First-principles data

rev-vdW-DF2//r2SCAN+rVV10 predicts that the reaction SnCl2(g) + H* → SnHCl2* (insertion in a surface bond) at a surface Ge atom on hydrogen-passivated germanium (001) surface with 2×1 periodicity (2.56 nm² surface cell) (remark: not checked against measurements; a lower path may exist) has a transition-state energy relative to the adsorbed state of 1.38 eV, a saddle-point energy relative to the separated reactants of 0.72 eV, an energy barrier of the reverse step of 1.15 eV and an energetic span δE, max(Ej − Ei) with state j after state i of 1.38 eV. HSE06 at r2SCAN's lattice gives the H-Ti pair (H_{i}–Ti_{Ga}) in beta-gallium oxide (C2/m) (defect charge +1, Ga site with CN = 6, C1 point symmetry) a hydrogen–oxygen bond distance in the defect center of 0.978 Å and a H...O separation between the hydrogen of the defect and the closest acceptor it points towards of 1.903 Å. PBEsol on r2SCAN geometries gives one impact of a neutral 25 eV N atom on clean m-HfO2(-111) (normal incidence, impact line 0.80 Å from an O atom 1.2 Å below the top and 1.59 Å from a Hf atom 1.2 Å below the top, slab at 0 K, at peak force on the projectile) (remark: not checked against measurements; one trajectory, not a mean) a potential energy relative to the slab at rest and the projectile at infinity of 8.04 eV. RPBE predicts that cluster of 3 Mg atoms on Cu(100) (lowest-energy geometry found, no chemical reaction with the support) (remark: the same calculation in r2SCAN+rVV10 missed its lab check; a much lower form may have been missed; the program warned about an electronic state) has a cluster binding energy per atom vs. separated adatoms on the surface (positive = bound) of 0.09 eV, an adatom detachment energy (one atom, final state an isolated adatom) of 0.12 eV, an energy per atom relative to the bulk metal of -0.09 eV and a per-atom atomization energy of the supported cluster, to free atoms and the bare surface of 1.43 eV. RPBE predicts that a silicon dangling bond back-bonded to three oxygen atoms near the interface of SiO2 with Si(110) (4.3 Å into the amorphous SiO2 from interface 2, total charge 0, reaction: Si-H + HF → Si-F + H2) (remark: one path at one site in one model; not checked against measurements) has an E(TS) w.r.t. isolated passivated site (q = 0) + gas-phase HF of 1.77 eV, a relative energy of the final state (zero = neutral passivated site alone + HF gas) of -0.72 eV and an asymptotic reaction energy (separated reactants to separated products) of -1.11 eV. DFT-r2SCAN predicts that Sn substituting for Al at the Σ5 (310)[001] symmetric tilt grain boundary in θ-CuAl2 (boundary loaded with 1.1 solute atoms per nm²) (remark: not checked against measurements; may include another fault beside the boundary) has a segregation energy relative to the equivalent site in bulk CuAl2 (negative if bound), most stable site of -0.27 eV. DD-RSH-CAM gives substitutional Pd on the Ga site in gallium antimonide (GaSb) (remark: an unsure finite-size correction; spin-orbit coupling matters here, and is left out; may be too deep; less sure for a partly filled d or f shell) an acceptor ionization energy (0/−1) of 0.29 eV, an E_CBM - E(0/−1) of 0.72 eV, an E(−1/−2) - E_VBM of 0.66 eV and an E_CBM - E(−1/−2) of 0.35 eV. rev-vdW-DF2//r2SCAN+rVV10 gives the etch step (*O)SiF3 + FNO(g) → *ONO + SiF4(g) (FNO breaking the last Si-O back bond; once the site has reacted with 2 HF) on α-cristobalite SiO2(101) with 4.9 single silanols per nm² (1.63 nm² cell) (remark: r2SCAN+rVV10 missed its lab check on barriers; a lower path may exist; the saddle may be that of another motion) an intrinsic activation barrier (referenced to the adsorbed reactants) of 0.63 eV, a relative TS energy (separated reactants = 0) of 0.13 eV and a backward activation energy Ea,b (adsorbed products as reference) of 0.34 eV. RPBE on rescaled r2SCAN geometries gives a free-standing 4.03 nm thick (110) film of OsAl (Pm-3m) (19 atomic layers, 300 K, current along [001]) (remark: not checked against measurements) a width-normalised Sharvin conductance GSh/W of 60.0 G₀/nm, a G_ballistic/A of 1.14 ×10¹⁵ S/m², a bulk-normalized ballistic conductance per area of 0.925 and a σ/σ_bulk in the constant relaxation time approximation with τ = τ_bulk of 0.789. r2SCAN ΔSCF on r2SCAN+rVV10 geometries gives a C atom (in C9H21O3Ti; bonded to 3 H and C; one of 6 alike) of the adsorbed product of the step N-H* + Ti(OiPr)4 → N-Ti(OiPr)3* + iPrOH on TiN(111) with a complete NH monolayer at the would-be N positions (θ = 1.08 nm⁻²) (remark: not checked against measurements; an idealized termination; the product may have lower forms; the hole is probably overscreened in this small cell) a core-level C 1s binding-energy shift (relative to C bonded to 3 H and C in gaseous Ti(OiPr)4, after adding the adsorbate-free surface's work function) of -1.41 eV and a final-state (screening) part of the C 1s shift (relative to C bonded to 3 H and C in gaseous Ti(OiPr)4, after adding the adsorbate-free surface's work function) of -1.26 eV. HSE06 ΔSCF on r2SCAN+rVV10 geometries predicts that a surface Zr atom (bonded to 6 O, and to Se of the adsorbate; 1.7 Å below the adsorbate-free surface's top heavy atom) beside reacted H2Se (split into HSe (on Zr) and H (on O)) on hydroxylated monoclinic ZrO2(-111) surface (4.5 bridging OH/nm²) (θ = 0.75 nm⁻²) (remark: its lab check passed, but had no case like this; its calibration, in a metal, may not carry over; other products may be lower; less sure for a transition metal in a compound) has a Zr 3d5/2 binding energy (referenced to the vacuum level of the adsorbate-free surface, calibrated to one measured line) of 185.99 eV. r2SCAN on HSE06 geometries predicts that the vacancy-Sc pair (v_{O}–Sc_{Hf}) in ordered Hf0.5Zr0.5O2 (Pc) (polar orthorhombic phase, Hf and Zr in alternate (001) planes, charge 0, spin 1/2, on the O site with 2 Hf and 1 Zr at a mean 2.11 Å, about C1 symmetry, nucleus: O with 2 Hf at 2.09 to 2.34 Å and 2 Zr at 2.18 to 2.22 Å, 2.22 Å from the atom with the most spin) (remark: in a test radical the isotropic part was over 25% off the all-electron value) has an isotropic hyperfine parameter a for ¹⁷O of -14.3 MHz and a ¹⁷O anisotropic hfi parameter (A∥ − a)/2 of -4.25 MHz.